Computed values

## CsBe₂PuF₈ in R32
r2SCAN meta-GGA results
net spin moment: 0.4 μ_B/atom

## U2N3H in C2/m
r2SCAN meta-GGA results
net spin moment: 0.3 μ_B/atom

## RbTi2Cl6 in C2/m
r2SCAN+U+rVV10 results
net spin moment: 0.3 μ_B/atom

## CaTcF6 in R-3
r2SCAN meta-GGA results
net spin moment: 0.0 μ_B/atom